Computed values

formula & space group & system & functional & remark & E_surf [J/m^2] \\
\hline
(110)-oriented In3Li2Sn3 surface & Imm2 & - & r2SCAN meta-GGA & - & 0.6 \\
(111)-oriented GeHfNi surface & F-43m & nonmagnetic calculation & r2SCAN meta-GGA & - & 2.1 \\
(NO)(B2F7) & P1 & (212) surface & r2SCAN+rVV10 & perhaps lowered by a distortion & 0.2 \\
Y2Mg2Zn15 & R-3m & (01-12) surface & r2SCAN meta-GGA & - & 1.2 \\
(100)-oriented CdSb2Te3Zn3 surface & P2221 & - & r2SCAN+rVV10 & - & 0.4 \\
(131)-oriented Ca5P8 surface & C2/m & - & r2SCAN meta-GGA & - & 0.6 \\
(111)-oriented CdIn2Sn surface & P4/mmm & - & r2SCAN meta-GGA & perhaps lowered by a distortion & 0.3 \\
(11-26)-oriented BeLiSb surface & R3m & - & r2SCAN+rVV10 & may be polar & 1.0 \\
(100)-oriented GaIn15N16O4Zn4 surface & P1 & - & r2SCAN+rVV10 & - & 1.4 \\
(110)-oriented alpha-F3N surface & - & - & r2SCAN+rVV10 & - & 0.1 \\
Li2ZnSnTe4 & I-4 & (100) surface & r2SCAN+rVV10 & - & 0.5 \\
(100)-oriented As2Cs2InTl surface & Ibam & - & r2SCAN+rVV10 & - & 0.3 \\
(001)-oriented B3CuS4 surface & C2/m & - & r2SCAN meta-GGA & may be polar & 0.5 \\
(21-34)-oriented β-Cd3O6Te surface & - & - & r2SCAN meta-GGA & - & 1.1 \\
Si13As9 & P2/m & (101) surface & r2SCAN meta-GGA & - & 0.2 \\
(101)-oriented MgSe2 surface & Pnnm & - & r2SCAN meta-GGA & - & 0.3 \\